Simulation summary

Calculations on the (11-20) Hg2Zn2SeTe3 surface [P3m1, No. 156] (slab thickness = 6.6 Å) with hybrid DFT (HSE06) yield a calculated smallest direct gap of 2.143 eV. With HSE06+D3(BJ), we obtain for TiPt2Se3Te3 [P3m1, No. 156] a largest spin moment on one atom of 0.274 μB. With r2SCAN+D3(BJ), we obtain for a Ta_W center (next to 3 S and 3 Se) in W2S3Se [P3m1, No. 156] (with 12.5% tantalum) a calculated widest gap near the Fermi level of 0.512 eV and a calculated gap between filled and empty levels of 0.000 eV. Calculations on a neutral H_i center in Tl3OAt [P6_3/mmc, No. 194] (supercell of 30 atoms) with DFT (LDA) yield a net spin moment of the cell of 1 μB and a largest spin moment on one atom of 0.357 μB. With hybrid DFT (HSE06), we obtain for a neutral Hf_i center in Hf3AlCN [P-3m1, No. 164] (supercell of 48 atoms) a density of states within about 0.4 eV of the Fermi level of 0.277 states/eV per atom. Calculations on CdGaSbTe [R3m, No. 160] with HSE12s yield a calculated smallest direct gap of 0.651 eV. Calculations on a (11-20)-oriented surface of CaPtAl2 intermetallic [R3m, No. 160] (slab thickness = 8.6 Å) with PET-MAD-S 1.6 (machine-learned potential) yield a surface energy of 1.19 J/m2. Calculations on a Pb_In center in InGaAl2Sb4 (indium gallium aluminum antimonide) [I-4, No. 82] (1 in every 5 substituted) with hybrid DFT (HSE06) yield a calculated widest gap near the Fermi level of 0.832 eV and a calculated gap between filled and empty levels of 0.000 eV.